First-principles data

formula; symmetry; case; method; remark; result
amorphous HfO2 on amorphous In2O3; -; "O atom (bonded to 1 H at 0.98 Å and 2 In at 2.05 to 2.15 Å; bonded to the added H; 2.9 Å into the amorphous In2O3 from the interface) at an O vacancy with added 2 H (charge +4; 0.3 Å into the amorphous In2O3 from the interface) in a stack"; HSE06 ΔSCF; "atoms' shifts narrowly missed their lab check; one small model of the interface; includes a wider rearrangement of the stack; atoms move off their sites; the passivant doesn't stay bonded at the defect"; defect-induced shift in the O 1s binding energy of the same atom 2.76 eV
C at the symmetric (101̄1)[12̄10] tilt GB in Ru (hcp); -; interstitial site, solute coverage 2.53 atoms/nm²; DFT (r2SCAN); -; "nearest-neighbour C–Ru spacing (minimum) 1.94 Å; Bader charge on the carbon solute -0.81 e; GB expansion along the plane normal, referenced to the clean GB 0.12 Å"
amorphous hydrogenated silicon with 10 at.% hydrogen content (simulated as H₁₂Si₁₀₈); -; reaction Si-Si + H2 → Si-H + H-Si of one molecule with one Si-Si bond, at one 2.43 Å bond picked for a low product, with the attacked Si bonded to 4 Si, and the leaving Si to 4 Si at angles of 62°, 91° and 119° to the bond, with the molecule beside it, before it reacts; r2SCAN+rVV10; a learned potential made the glass; "Si–Si distance between the attacked center and the leaving atom 2.38 Å; internuclear distance r between the target silicon and the molecule's hydrogen atom that attacks it 3.12 Å; d(H_attacking–H_transferred) 0.76 Å; interatomic distance between the departing Si and the migrating H 3.80 Å"
ThCr2Si2-type YIr₂Si₂; -; crystal structure from r2SCAN; PBEsol + Boltzmann transport with a constant relaxation time; the same calculation in r2SCAN missed its lab check on Hall coefficients for a constant mean free path; "ordinary low-field Hall coefficient R_H for B ∥ a at 295 K (negative for electrons) 5.74 ×10⁻¹⁰ m³/C; low-field ordinary Hall coefficient R_H at 295 K for B ∥ c 4.52 ×10⁻¹⁰ m³/C; 295 K ordinary Hall coeff. (low field, avg. over directions, − for electrons, + for holes) 5.33 ×10⁻¹⁰ m³/C"
*CH₃CHCO + *O → *CH₂CHCO + *OH on Co(0001); -; -; rev-vdW-DF2; this method missed its lab check; ΔE‡ from the separately adsorbed reactants 1.32 eV
cubic boron arsenide; F4̄3m; P_B, net charge +1, 1 unpaired e⁻, 1E20 defects/cc, free-carrier scattering omitted; HSE06 (partly with r2SCAN force constants) + T-matrix and Boltzmann transport; "the same calculation in r2SCAN missed its lab check on dopants that give free carriers; leaves out scattering by the defect's spin or reorientation; rough, as its electronic state depends on the k-points"; "defect contribution to the mean phonon scattering rate at 1.5 THz 5.8 ns⁻¹; defect contribution to the mean phonon scattering rate at 2 THz 55 ns⁻¹; defect contribution to the mean phonon scattering rate at 3 THz 160 ns⁻¹; defect contribution to the mean phonon scattering rate at 4 THz 72 ns⁻¹; defect contribution to the mean phonon scattering rate at 6 THz 57 ns⁻¹; defect contribution to the mean phonon scattering rate at 8 THz 56 ns⁻¹"
am-Al₂O₃ with a surface OH concentration of 7.2 per nm²; -; intact adsorbed 1,2,4-triazole, 0.90 nm⁻² coverage; r2SCAN on r2SCAN+rVV10 geometries; "one small patch, and a learned potential made the glass; the surface is metastable, as it has a lower form"; E_vac(with adsorbate) − E_vac(without adsorbate) -0.28 eV
N-for-O substitution in amorphous In-Zn oxide with 1 In to every 2 Zn; -; former O site (originally 3 × Zn at 1.92/1.99/2.06 Å, 1 × In at 2.28 Å), E_F at CB edge, vs. 1/2 N₂ and 1/2 O₂; HISS; "a learned potential made the glass; not checked against measurements, and a related check on crystals missed; a single hole may be bound too weakly; one site in one model"; defect formation energy, q = 0 4.48 eV
Cu; Fm-3m; jump of one solute Si atom into a neighboring Cu vacancy, 2.53 Å jump with fractional vector 0, 0.5, 0.5; DFT-PBEsol; not checked against measurements; migration barrier 0.70 eV
amorphous InGaZnO4 (cooled at 3 K/ps); -; "O atom (bonded to 1 In, 1 Ga and 1 Zn; to 2 In, 1 Ga and 1 Zn without the defect; 3.70 Å from the defect) at interstitial H (charge -1; as a hydroxyl; nearest metals Ga at 2.4 Å, In at 2.6 Å, Ga at 2.7 Å, Ga at 2.9 Å and Zn at 3.1 Å)"; LAK on r2SCAN geometries; "such values missed their lab check; a learned potential made the glass; metals trap two of the electrons, and in HSE06 such forms are almost never as stable as charge +1"; C_Q (e²qQ/h) of ¹⁷O -2.90 MHz
tantalum nitride; P6̄m2; V_Ta–B complex; RPBE on rescaled r2SCAN geometries; not checked against measurements; "log₁₀(N_vac/N_host) for a trapped B fraction of 0.5 at T = 100 °C -47.4; log₁₀(N_vac/N_host) for a trapped B fraction of 0.5 at T = 400 °C -26.5; log₁₀(N_vac/N_host) for a trapped B fraction of 0.5 at T = 800 °C -16.8"
alpha-gallium oxide; R3̄c; Nb_Ga, chemical potentials referenced to the elemental phases; rev-vdW-DF2 with HSE06 band edges; not checked against measurements; "defect formation energy with E_F halfway between the VBM and CBM -2.97 eV; thermodynamically stable charge state at E_F = E_VBM + E_g/2 2 e"